Relaxed structures from a DFT study of interstitial H near the interface of HfO2/SiO2 on Si0.75Ge0.25(001) strained to Si

They can include metastable forms and reference structures, such as a clean host or a free molecule. Learned potentials proposed many of the starting structures, and made any amorphous part.

A periodic cell (Ge22H5Hf33O130Si100, charge +1), relaxed in r2SCAN:
290
Lattice="10.8885 0 0 0 10.8885 0 1.0626 -0.3853 38.1647" pbc="T T T"
O 2.845 2.76 0.09
O 8.313 8.131 0.141
Si 4.05 3.858 0.225
Si 9.478 9.266 0.205
Si 1.594 1.745 0.326
Si 2 7.052 0.294
Si 4.072 9.385 0.281
Si 7.207 6.975 0.404
Si 7.504 1.798 0.486
Si 9.144 3.567 0.487
Ge 2.826 0.052 1.541
Si 0.246 8.132 1.502
Si 8.516 0.047 1.637
Si 5.679 2.769 1.61
Si 3.072 5.501 1.64
Ge 5.589 8.175 1.631
Ge 8.303 5.383 1.736
Ge 0.067 2.748 1.766
Si 4.295 1.368 2.937
Ge 1.558 4.204 2.996
Si 9.81 6.782 2.962
Si 1.521 9.515 2.97
Ge 7.021 9.608 2.969
Si 6.917 4.085 3.137
Si 4.337 6.801 3.111
Si 9.767 1.288 3.176
Ge 8.403 8.152 4.346
Si 5.613 0.034 4.372
Ge 2.932 2.728 4.356
Si 8.347 2.706 4.428
Si 0.203 5.499 4.434
Si 2.913 8.193 4.37
Si 5.651 5.466 4.515
Si 0.259 10.835 4.47
Si 1.589 1.358 5.803
Si 6.976 1.359 5.753
Si 4.258 4.097 5.784
Si 9.736 4.087 5.78
Si 1.568 6.844 5.754
Si 7.044 6.824 5.824
Si 4.287 9.54 5.768
Si 9.741 9.511 5.774
Ge 8.355 -0.007 7.136
Ge 5.612 2.709 7.142
Si 2.967 0.032 7.166
Si 0.21 2.723 7.159
Ge 2.906 5.472 7.162
Si 8.411 5.463 7.171
Ge 11.07 8.137 7.167
Si 5.657 8.186 7.167
Si 9.735 1.359 8.524
Si 1.545 4.093 8.549
Ge 6.998 4.11 8.539
Si 4.318 6.808 8.546
Ge 1.572 9.551 8.541
Si 4.293 1.364 8.584
Si 9.728 6.788 8.598
Si 7.007 9.528 8.563
Si 5.687 0.023 9.934
Si 11.039 -0.011 9.905
Ge 8.354 2.687 9.948
Si 2.952 2.784 9.903
Si 5.631 5.455 9.947
Si 8.36 8.17 9.939
Si 11.099 5.436 9.951
Ge 2.962 8.157 9.96
Si 1.554 1.382 11.128
Si 9.695 4.105 11.28
Si 1.573 6.777 11.339
Si 6.987 6.815 11.286
Si 9.698 9.529 11.343
Si 4.37 9.552 11.287
Si 6.991 1.341 11.402
Si 4.312 4.1 11.367
Ge 2.962 0.105 12.513
Ge 11.068 2.661 12.533
Si 2.983 5.502 12.733
Ge 8.325 5.456 12.697
Ge 5.683 8.179 12.74
Si 11.087 8.15 12.67
Si 8.328 -0.046 12.781
Si 5.658 2.728 12.787
Ge 1.567 4.029 13.921
Si 1.66 9.546 13.859
Si 9.73 1.337 14.033
Si 4.286 1.315 14.099
Si 9.75 6.814 14.076
Si 6.986 4.102 14.191
Si 4.265 6.894 14.195
Ge 7.038 9.508 14.342
Si 0.541 0.19 15.17
Si 2.628 2.446 15.279
Si 10.924 5.188 15.25
Si 3.29 8.76 15.34
Si 8.704 2.962 15.354
Si 5.073 10.408 15.415
Si 5.872 5.776 15.49
Si 8.273 7.828 15.609
O 1.574 1.272 15.812
O 9.823 4.082 15.827
O 7.108 6.752 15.982
H 0.805 5.815 16.346
O 3.039 3.257 16.616
O 8.181 2.166 16.684
O 11.092 10.17 16.722
H 5.3 -0.067 16.83
O 2.474 8.66 16.818
H 10.218 9.716 16.775
O 5.101 5.435 16.883
O 9.031 8.19 17.073
Si 1.352 9.305 17.765
O 6.449 3.551 18.008
O 10.005 5.917 18.133
Si 7.829 2.717 18.174
Si 2.573 3.398 18.16
O 1.042 3.986 18.239
Si 5.305 4.664 18.285
Si 9.785 7.493 18.38
O 11.238 8.244 18.421
O 9.195 3.481 18.654
O 2.673 1.94 18.821
O 3.807 4.256 18.794
Si 10.473 4.495 18.818
O 1.973 10.32 18.811
O 7.404 1.514 19.137
O 5.962 5.571 19.448
Si 2.056 0.785 19.743
O 8.982 7.759 19.772
O 11.422 1.246 20.061
O 6.628 10.076 20.146
Si 7.493 0.55 20.426
O 10.7 4.77 20.376
O 9.095 0.262 20.578
Si 6.385 5.195 20.974
O 2.905 0.539 21.073
Si 10.347 1.028 21.231
O 7.825 4.527 21.236
Si 9.186 8.006 21.384
Hf 5.978 8.812 21.502
O 5.274 4.166 21.59
O 6.388 6.674 21.661
O 10.385 8.949 21.695
O 7.054 1.21 21.82
O 3.234 5.749 21.82
Hf 9.706 4.468 22.006
O 4.125 8.224 21.999
O 10.011 2.426 22.05
O 9.305 6.59 22.22
O 7.859 8.597 22.212
O 2.858 3.126 22.33
O 1.535 7.689 22.309
Si 3.881 4.362 22.355
O 10.978 0.269 22.514
Si 3.002 7.182 22.523
O 5.352 10.293 22.752
Hf 3.152 1.026 22.994
O 11.288 4.813 23.302
Hf 0.675 9.224 23.284
Hf 7.579 6.649 23.497
O 2.56 9.942 23.461
Hf 6.566 0.85 23.72
O 4.901 1.972 23.767
O 1.569 1.804 23.886
O 3.829 4.607 24.008
O 6.466 5.021 23.968
Hf 10.418 1.531 24.143
O 8.855 4.868 24.097
O 8.396 1.983 24.164
O 3.343 7.215 24.197
O 5.87 7.632 24.177
Hf 1.837 3.823 24.337
Hf 4.42 9.198 24.306
O 11.453 7.82 24.817
Hf 10.423 6.025 24.904
O 8.729 7.452 24.947
O 10.627 10.591 24.903
Hf 5.033 5.928 25.137
O 6.207 10.146 25.062
O 3.702 0.338 25.208
Hf 7.491 3.61 25.169
O 10.991 3.077 25.42
O 1.377 5.476 25.626
O 6.578 1.67 25.719
Hf 4.54 2.202 25.908
O 2.709 3.002 26.054
O 5.58 4.015 26.072
Hf 2.148 7.312 26.173
O 3.708 8.77 26.198
O 6.694 6.268 26.47
O 3.754 6.023 26.661
O 8.59 9.763 26.686
O 9.783 5.987 26.772
Hf 6.803 -0.257 26.934
Hf 8.29 7.583 26.949
O 1.445 0.769 27.006
O 1.27 9.111 27.029
Hf 10.508 10.411 26.959
O 7.989 3.753 27.058
Hf 3.003 10.467 27.074
O 9.913 1.447 27.184
Hf 0.929 2.708 27.324
O 4.686 0.865 27.511
O 6.489 8.796 27.719
Hf 6.502 4.908 28.045
O 1.938 6.895 28.229
O 9.963 7.938 28.182
O 7.262 1.122 28.356
O 10.381 3.907 28.361
Hf 8.868 2.487 28.538
O 2.238 3.778 28.475
O 4.903 3.638 28.58
Hf 3.367 5.462 28.649
O 8.011 6.168 28.702
Hf 9.943 5.845 28.918
O 5.217 6.368 29.002
O 2.757 9.716 29.027
O 10.61 10.326 29.036
Hf 0.823 8.503 29.142
Hf 5.595 1.87 29.368
O 0.916 1.859 29.501
O 7.291 3.465 29.558
Hf 5.76 8.308 29.553
O 5.406 10.466 29.813
O 3.724 1.496 30.051
O 11.061 6.926 30.273
O 9.271 1.875 30.43
Hf 2.349 2.956 30.36
O 2.905 5.096 30.535
O 7.375 8.185 30.53
Hf 10.892 0.482 30.748
Hf 3.605 10.35 30.679
O 9.528 4.662 30.892
O 4.392 8.454 31.043
O 0.906 9.351 31.048
O 5.842 2.5 31.394
Hf 7.921 3.236 31.554
O 1.94 0.849 31.756
O 1.045 3.68 31.805
Si 10.567 4.495 32.111
Si 7.701 8.392 32.099
O 3.491 3.367 32.23
O 7.064 4.92 32.228
Hf 11.154 7.859 32.306
O 9.871 0.085 32.434
O 2.383 7.201 32.417
O 9.162 7.832 32.368
O 7.452 9.942 32.462
Hf 2.505 5.173 32.616
Si 4.824 2.59 32.671
O 7.794 1.696 32.784
O 11.224 5.803 32.781
O 6.487 7.581 32.915
O 3.203 9.826 32.853
O 4.256 1.104 33.036
Si 8.396 0.235 33.076
Si 2.741 0.465 33.145
O 4.712 5.931 33.095
Hf 4.044 7.939 33.121
O 9.743 3.574 33.207
Si 6.362 5.927 33.245
O 5.432 3.308 34.004
O 11.191 8.71 34.096
O 1.917 0.769 34.462
O 2.427 5.174 34.577
O 8.25 0.049 34.699
O 7.173 5.825 34.659
Si 9.967 3.42 34.869
O 3.404 7.588 34.976
O 11.495 2.872 35.208
O 8.777 2.491 35.413
O 9.628 4.899 35.413
O 9.249 7.455 35.402
O 3.478 2.531 35.484
Si 5.104 2.784 35.53
Si 10.749 8.121 35.524
Si 1.945 1.952 35.581
Si 8.479 6.045 35.612
Si 2.428 6.424 35.599
Si 7.794 1.224 35.709
O 6.182 1.551 35.666
O 11.81 6.956 35.887
O 5.44 3.777 36.785
O 10.81 9.196 36.775
O 1.849 1.262 37.046
O 2.839 5.848 37.069
O 7.868 5.965 37.117
O 8.117 0.757 37.214
H 5.79 9.574 37.242
H 10.708 3.624 37.337
O 4.019 7.902 37.975

A periodic cell (Ge22H5Hf33O130Si100, charge +1), relaxed in r2SCAN:
290
Lattice="10.8885 0 0 0 10.8885 0 1.0626 -0.3853 38.1647" pbc="T T T"
O 2.828 2.759 0.072
O 8.295 8.131 0.123
Si 4.035 3.855 0.221
Si 9.463 9.264 0.201
Si 1.579 1.743 0.319
Si 1.983 7.05 0.29
Si 4.051 9.383 0.28
Si 7.191 6.975 0.397
Si 7.488 1.797 0.482
Si 9.125 3.566 0.483
Ge 2.807 0.05 1.54
Si 0.227 8.128 1.499
Si 8.496 0.044 1.633
Si 5.66 2.763 1.607
Si 3.053 5.497 1.636
Ge 5.57 8.171 1.626
Ge 8.284 5.382 1.732
Ge 0.05 2.745 1.758
Si 4.274 1.367 2.937
Ge 1.538 4.202 2.993
Si 9.789 6.781 2.961
Si 1.5 9.514 2.97
Ge 6.999 9.606 2.966
Si 6.896 4.083 3.133
Si 4.316 6.799 3.108
Si 9.747 1.287 3.172
Ge 8.38 8.151 4.346
Si 5.591 0.031 4.372
Ge 2.91 2.727 4.356
Si 8.325 2.705 4.427
Si 0.181 5.496 4.433
Si 2.89 8.19 4.37
Si 5.628 5.463 4.514
Si 0.235 10.834 4.469
Si 1.565 1.359 5.803
Si 6.953 1.358 5.754
Si 4.234 4.096 5.785
Si 9.712 4.087 5.78
Si 1.543 6.842 5.756
Si 7.019 6.822 5.823
Si 4.263 9.539 5.769
Si 9.716 9.51 5.775
Ge 8.329 -0.009 7.139
Ge 5.587 2.707 7.145
Si 2.942 0.032 7.168
Si 11.074 2.722 7.161
Ge 2.88 5.468 7.164
Si 8.386 5.464 7.172
Ge 11.043 8.136 7.17
Si 5.633 8.184 7.167
Si 9.71 1.359 8.526
Ge 6.973 4.11 8.541
Si 4.291 6.806 8.545
Ge 1.542 9.555 8.543
Si 4.267 1.362 8.59
Si 1.517 4.092 8.556
Si 9.697 6.79 8.604
Si 6.979 9.527 8.568
Si 5.66 0.021 9.943
Si 11.008 -0.01 9.912
Ge 8.329 2.687 9.95
Si 2.92 2.778 9.912
Si 5.602 5.453 9.948
Si 11.068 5.436 9.956
Ge 2.935 8.16 9.954
Si 8.329 8.172 9.95
Si 1.524 1.376 11.144
Si 9.671 4.097 11.288
Si 1.54 6.792 11.333
Si 6.95 6.815 11.294
Si 4.335 9.552 11.291
Si 6.971 1.338 11.406
Si 4.284 4.097 11.37
Si 9.664 9.537 11.357
Ge 2.92 0.083 12.531
Ge 11.029 2.645 12.552
Ge 8.292 5.449 12.695
Si 2.949 5.513 12.717
Si 11.068 8.169 12.677
Si 8.304 -0.03 12.808
Si 5.63 2.716 12.787
Ge 5.641 8.181 12.751
Ge 1.54 4.043 13.901
Si 1.598 9.575 13.908
Si 4.254 1.303 14.097
Si 9.728 1.321 14.08
Si 9.719 6.824 14.054
Si 6.949 4.095 14.192
Si 4.206 6.898 14.199
Ge 6.987 9.518 14.354
Si 10.896 5.201 15.226
Si 0.499 0.177 15.313
Si 2.614 2.473 15.256
Si 8.687 2.971 15.348
Si 3.203 8.733 15.385
Si 5.005 10.39 15.44
Si 5.821 5.774 15.47
Si 8.234 7.826 15.579
O 1.544 1.345 15.795
O 9.792 4.109 15.829
O 7.065 6.745 15.936
H 0.783 5.827 16.32
O 3.07 3.273 16.598
O 8.179 2.193 16.7
H 5.248 -0.068 16.849
O 11.131 10.244 16.756
O 5.066 5.471 16.89
O 2.368 8.594 16.88
O 8.963 8.085 17.075
Si 1.28 9.455 17.701
O 6.501 3.65 18.009
Si 2.612 3.379 18.14
Si 7.845 2.765 18.174
O 1.082 3.968 18.249
O 10.113 5.942 18.167
Si 5.308 4.707 18.284
Si 9.646 7.454 18.373
O 9.226 3.505 18.67
O 11.101 8.416 18.658
O 2.698 1.908 18.79
O 3.837 4.228 18.808
Si 10.528 4.487 18.828
O 1.956 10.28 18.893
O 7.36 1.597 19.16
O 5.937 5.63 19.46
H 11.146 8.633 19.643
Si 2.085 0.788 19.75
O 8.853 7.674 19.769
O 0.581 1.277 20.108
O 6.638 10.106 20.13
Si 7.499 0.586 20.4
O 10.747 4.769 20.389
O 9.106 0.302 20.48
Si 6.412 5.245 20.963
O 2.947 0.55 21.077
Si 10.332 1.041 21.208
O 7.86 4.589 21.215
Si 9.204 8.005 21.347
O 10.519 8.875 21.371
Hf 6.029 8.852 21.505
O 5.329 4.199 21.605
O 6.448 6.727 21.659
O 7.108 1.197 21.832
O 3.281 5.757 21.799
O 10.018 2.429 22.048
Hf 9.728 4.472 21.999
O 4.174 8.243 21.991
O 9.36 6.635 22.248
O 1.588 7.696 22.236
O 7.944 8.669 22.207
O 2.908 3.133 22.33
Si 3.925 4.376 22.355
O 10.842 0.194 22.494
Si 3.052 7.19 22.495
O 5.357 10.324 22.746
Hf 3.186 1.039 22.989
Hf 0.696 9.208 23.192
O 11.309 4.825 23.285
O 2.535 9.943 23.434
Hf 7.606 6.665 23.5
Hf 6.59 0.861 23.726
O 1.549 1.795 23.8
O 4.935 1.995 23.77
O 3.845 4.628 24.003
O 6.49 5.043 23.96
Hf 10.418 1.513 24.139
O 8.874 4.881 24.087
O 8.408 1.999 24.165
O 3.365 7.229 24.169
O 5.896 7.652 24.17
Hf 1.849 3.817 24.309
Hf 4.434 9.207 24.288
O 11.478 7.828 24.74
Hf 10.441 6.039 24.884
O 8.749 7.47 24.947
O 10.649 10.58 24.892
Hf 5.053 5.943 25.13
O 6.218 10.155 25.054
O 3.71 0.341 25.168
Hf 7.505 3.623 25.164
O 11.015 3.068 25.395
O 1.395 5.483 25.599
O 6.598 1.677 25.724
Hf 4.562 2.21 25.904
O 2.72 2.989 26.015
O 5.592 4.025 26.055
Hf 2.159 7.318 26.146
O 3.72 8.774 26.174
O 6.712 6.269 26.461
O 3.765 6.037 26.642
O 8.595 9.769 26.681
O 9.813 6 26.756
Hf 6.805 -0.256 26.935
Hf 8.303 7.59 26.95
Hf 10.516 10.41 26.942
O 1.456 0.769 26.987
O 8.006 3.761 27.048
O 1.276 9.104 27.002
Hf 3.01 10.467 27.054
O 9.922 1.45 27.163
Hf 0.939 2.707 27.307
O 4.698 0.849 27.487
O 6.496 8.793 27.709
Hf 6.517 4.909 28.041
O 1.945 6.896 28.204
O 9.97 7.947 28.175
O 10.396 3.908 28.342
O 7.274 1.122 28.352
O 2.259 3.773 28.445
Hf 8.882 2.487 28.528
O 4.921 3.626 28.552
Hf 3.372 5.466 28.63
O 8.028 6.17 28.689
Hf 9.961 5.846 28.907
O 5.225 6.363 28.987
O 2.767 9.719 29.002
O 10.628 10.331 29.02
Hf 0.835 8.505 29.128
Hf 5.607 1.869 29.366
O 0.925 1.863 29.479
O 7.306 3.469 29.547
Hf 5.761 8.309 29.543
O 5.411 10.468 29.801
O 3.731 1.498 30.031
Hf 2.357 2.96 30.343
O 11.079 6.927 30.255
O 9.287 1.879 30.416
O 2.906 5.099 30.51
O 7.377 8.184 30.515
Hf 10.904 0.484 30.735
Hf 3.606 10.351 30.664
O 9.541 4.666 30.872
O 4.39 8.456 31.026
O 0.922 9.354 31.031
O 5.85 2.505 31.381
Hf 7.933 3.242 31.547
O 1.948 0.853 31.737
O 1.053 3.682 31.789
Si 10.576 4.499 32.096
Si 7.708 8.391 32.085
O 3.5 3.373 32.206
O 7.067 4.924 32.211
O 9.171 7.83 32.342
Hf 11.163 7.864 32.298
O 9.878 0.083 32.415
O 2.39 7.205 32.404
O 7.461 9.941 32.446
Hf 2.514 5.178 32.605
Si 4.83 2.596 32.66
O 7.803 1.694 32.761
O 11.233 5.807 32.764
O 3.209 9.831 32.836
O 6.493 7.582 32.9
O 4.26 1.109 33.017
Si 8.403 0.234 33.062
Si 2.746 0.471 33.131
O 4.714 5.935 33.075
Hf 4.047 7.944 33.116
O 9.744 3.58 33.187
Si 6.365 5.928 33.232
O 5.432 3.315 33.993
O 11.184 8.715 34.084
O 1.915 0.773 34.443
O 2.432 5.177 34.561
O 7.171 5.825 34.644
O 8.253 0.052 34.683
Si 9.965 3.423 34.856
O 3.404 7.587 34.962
O 11.494 2.875 35.188
O 8.772 2.493 35.388
O 9.625 4.902 35.394
O 9.244 7.456 35.383
O 3.475 2.531 35.462
Si 5.102 2.785 35.521
Si 10.742 8.124 35.515
O 6.18 1.551 35.642
Si 1.942 1.952 35.57
Si 8.475 6.046 35.603
Si 2.425 6.425 35.59
Si 7.792 1.225 35.696
O 11.805 6.956 35.86
O 5.433 3.773 36.778
O 10.803 9.191 36.768
O 1.842 1.261 37.03
O 2.828 5.848 37.058
O 7.862 5.964 37.104
O 8.112 0.763 37.2
H 5.768 9.573 37.239
H 10.683 3.616 37.327
O 3.999 7.901 37.966

A periodic cell (Ge22H5Hf33O130Si100, charge -1), relaxed in r2SCAN:
290
Lattice="10.8885 0 0 0 10.8885 0 1.0626 -0.3853 38.1647" pbc="T T T"
O 2.848 2.765 0.079
O 8.318 8.133 0.122
Si 4.053 3.864 0.22
Si 9.481 9.271 0.193
Si 1.6 1.748 0.331
Si 2.004 7.058 0.29
Si 4.078 9.387 0.267
Si 7.21 6.98 0.399
Si 7.509 1.801 0.483
Si 9.152 3.57 0.478
Ge 2.838 0.055 1.531
Si 0.252 8.141 1.489
Si 8.525 0.052 1.628
Si 5.686 2.778 1.6
Si 3.078 5.508 1.633
Ge 5.596 8.184 1.621
Ge 8.313 5.389 1.723
Ge 0.074 2.757 1.762
Si 4.305 1.376 2.925
Si 9.819 6.79 2.948
Ge 1.567 4.213 2.989
Si 1.531 9.522 2.958
Ge 7.03 9.615 2.958
Si 6.926 4.092 3.124
Si 4.346 6.808 3.1
Si 9.775 1.292 3.167
Ge 2.943 2.737 4.343
Ge 8.414 8.16 4.332
Si 5.625 0.044 4.359
Si 8.355 2.713 4.416
Si 0.212 5.511 4.421
Si 2.922 8.201 4.357
Si 0.271 -0.046 4.457
Si 5.662 5.474 4.501
Si 6.986 1.367 5.74
Si 1.577 6.856 5.741
Si 1.601 1.368 5.787
Si 4.269 4.106 5.769
Si 9.746 4.098 5.763
Si 7.055 6.832 5.806
Si 9.753 9.517 5.758
Si 4.298 9.55 5.751
Si 2.981 0.044 7.147
Ge 8.369 0.001 7.116
Si 0.222 2.734 7.138
Ge 5.622 2.717 7.129
Ge 2.917 5.483 7.143
Si 5.671 8.197 7.144
Si 8.422 5.474 7.152
Ge 11.082 8.149 7.155
Si 9.75 1.369 8.501
Si 1.557 4.104 8.528
Ge 7.011 4.12 8.518
Si 4.329 6.824 8.521
Si 7.024 9.535 8.542
Ge 1.584 9.571 8.521
Si 4.305 1.37 8.572
Si 9.738 6.796 8.581
Si 5.706 0.025 9.913
Si 11.056 0.009 9.887
Ge 8.371 2.696 9.92
Si 2.958 2.794 9.884
Si 11.107 5.44 9.93
Si 5.643 5.47 9.915
Ge 2.977 8.18 9.931
Si 8.379 8.185 9.922
Si 1.562 1.402 11.123
Si 4.321 4.118 11.333
Si 9.715 4.095 11.262
Si 1.577 6.805 11.294
Si 7 6.824 11.254
Si 4.387 9.563 11.269
Si 9.719 9.55 11.325
Si 7.018 1.343 11.372
Ge 2.977 0.116 12.492
Ge 11.062 2.652 12.55
Si 11.119 8.18 12.646
Si 5.674 2.734 12.732
Si 2.982 5.531 12.678
Ge 8.345 5.459 12.652
Ge 5.701 8.182 12.714
Si 8.363 -0.019 12.77
Si 1.676 9.586 13.848
Ge 1.562 4.086 13.875
Si 9.752 6.838 14.011
Si 9.785 1.3 14.082
Si 4.299 1.356 14.064
Si 7.002 4.091 14.132
Si 4.255 6.897 14.151
Ge 7.072 9.508 14.291
Si 2.639 2.524 15.23
Si 10.92 5.242 15.225
Si 0.583 0.142 15.299
Si 8.724 2.972 15.322
Si 3.334 8.79 15.3
Si 5.114 10.432 15.333
Si 5.842 5.734 15.422
Si 8.277 7.805 15.562
O 1.587 1.37 15.712
O 9.822 4.117 15.766
O 7.046 6.758 15.792
H 0.778 5.872 16.329
O 3.01 3.351 16.573
H 5.348 -0.05 16.749
O 8.172 2.24 16.671
O 11.28 10.186 16.683
O 2.651 8.719 16.799
O 5.158 5.386 16.86
O 8.953 8.028 16.985
Si 1.382 9.307 17.664
Si 2.522 3.461 18.119
O 6.418 3.488 18.099
Si 7.874 2.764 18.178
O 1.022 4.094 18.228
O 10.003 6.096 18.186
Si 5.3 4.641 18.283
O 0.588 8.062 18.272
Si 9.802 7.832 18.442
O 9.185 3.613 18.628
O 2.6 1.977 18.738
O 3.789 4.268 18.778
Si 10.447 4.689 18.783
H 9.578 9.286 18.766
O 2.011 10.286 18.805
O 7.572 1.513 19.14
O 5.944 5.555 19.462
Si 2.035 0.778 19.642
O 11.4 1.232 20.016
O 8.98 7.467 19.966
O 6.681 10.084 20.167
Si 7.53 0.57 20.438
O 10.697 4.778 20.387
O 9.088 0.252 20.776
O 2.903 0.612 20.999
Si 6.37 5.165 20.978
Si 10.404 1.023 21.241
O 7.815 4.528 21.296
Si 9.183 7.916 21.476
Hf 6.021 8.764 21.454
O 5.256 4.13 21.596
O 6.344 6.62 21.711
O 6.978 1.273 21.783
O 3.236 5.749 21.832
O 10.295 8.954 21.846
Hf 9.719 4.465 21.978
O 10.066 2.414 22.092
O 4.164 8.213 22.085
O 2.804 3.143 22.321
Si 3.861 4.349 22.349
O 1.55 7.71 22.296
O 7.819 8.499 22.294
O 9.366 6.558 22.433
O 11.136 0.292 22.497
Si 3.004 7.176 22.537
O 5.436 10.221 22.733
Hf 3.09 1.031 22.911
O 11.271 4.794 23.329
Hf 0.693 9.229 23.293
O 2.603 9.953 23.441
Hf 7.538 6.588 23.534
Hf 6.55 0.837 23.668
O 4.848 1.91 23.735
O 1.59 1.816 23.94
O 3.817 4.569 24.015
O 6.429 4.952 24.011
Hf 10.427 1.539 24.119
O 8.39 1.939 24.169
O 8.826 4.817 24.179
O 3.311 7.179 24.216
O 5.846 7.565 24.263
Hf 4.435 9.165 24.279
Hf 1.825 3.826 24.353
O 11.442 7.826 24.824
Hf 10.389 6.034 24.873
O 10.621 10.597 24.896
O 8.68 7.432 24.988
O 6.192 10.128 25.056
Hf 7.48 3.569 25.189
Hf 5.004 5.883 25.17
O 3.688 0.309 25.258
O 10.974 3.047 25.439
O 1.337 5.471 25.635
O 6.543 1.647 25.696
Hf 4.503 2.165 25.871
O 2.693 3.005 26.089
O 5.556 3.978 26.135
Hf 2.123 7.299 26.171
O 3.685 8.745 26.191
O 6.666 6.242 26.514
O 3.717 5.994 26.685
O 8.584 9.748 26.692
O 9.773 5.986 26.776
Hf 6.803 -0.263 26.904
Hf 10.502 10.401 26.945
O 1.435 0.753 27.032
Hf 8.268 7.559 26.961
O 1.253 9.098 27.04
O 7.966 3.726 27.088
Hf 3.003 10.448 27.069
O 9.9 1.428 27.206
Hf 0.917 2.693 27.322
O 4.664 0.886 27.532
O 6.462 8.808 27.724
Hf 6.48 4.886 28.068
O 1.909 6.882 28.242
O 9.943 7.925 28.203
O 7.238 1.11 28.353
O 10.364 3.886 28.371
Hf 8.851 2.47 28.541
O 2.205 3.779 28.498
O 4.867 3.663 28.667
Hf 3.35 5.457 28.664
O 8.003 6.133 28.728
Hf 9.938 5.831 28.903
O 5.193 6.378 29.02
O 2.752 9.684 29.039
O 10.598 10.314 29.04
Hf 11.695 8.489 29.141
Hf 5.568 1.854 29.363
O 0.902 1.845 29.527
Hf 5.737 8.314 29.55
O 7.271 3.434 29.577
O 5.381 10.464 29.837
O 3.701 1.48 30.072
O 11.043 6.911 30.286
O 9.25 1.85 30.443
Hf 2.338 2.949 30.364
O 7.358 8.187 30.526
O 2.874 5.099 30.557
Hf 10.874 0.466 30.746
Hf 3.575 10.337 30.687
O 9.513 4.631 30.906
O 4.381 8.446 31.062
O 0.898 9.336 31.053
O 5.83 2.468 31.408
Hf 7.905 3.212 31.554
O 1.923 0.825 31.775
O 1.035 3.658 31.824
Si 10.554 4.472 32.12
Si 7.687 8.382 32.094
O 3.482 3.357 32.237
O 7.051 4.902 32.231
Hf 11.139 7.838 32.292
O 9.86 0.066 32.445
O 2.367 7.186 32.429
O 9.146 7.82 32.367
O 7.437 9.928 32.475
Hf 2.486 5.157 32.62
Si 4.81 2.573 32.676
O 7.785 1.682 32.804
O 11.208 5.783 32.789
O 6.478 7.566 32.912
O 3.192 9.811 32.876
Si 8.387 0.22 33.084
O 4.237 1.095 33.063
O 4.703 5.917 33.105
Hf 4.032 7.924 33.117
Si 2.726 0.448 33.159
O 9.736 3.555 33.223
Si 6.353 5.913 33.243
O 5.425 3.296 34.006
O 11.183 8.696 34.087
O 1.904 0.755 34.479
O 2.416 5.163 34.587
O 8.241 0.034 34.709
O 7.168 5.816 34.657
Si 9.959 3.409 34.879
O 3.396 7.581 34.981
O 11.487 2.863 35.218
O 8.769 2.481 35.425
O 9.619 4.889 35.421
O 9.244 7.447 35.395
O 3.469 2.525 35.488
Si 5.097 2.778 35.531
Si 10.744 8.115 35.515
Si 1.938 1.943 35.589
Si 8.472 6.038 35.61
Si 2.42 6.418 35.601
Si 7.785 1.212 35.714
O 6.173 1.542 35.674
O 11.801 6.95 35.889
O 5.438 3.78 36.776
O 10.806 9.198 36.759
O 1.848 1.256 37.054
O 2.834 5.846 37.071
O 7.859 5.969 37.114
O 8.11 0.746 37.218
H 5.791 9.571 37.223
H 10.718 3.624 37.329
O 4.027 7.902 37.96
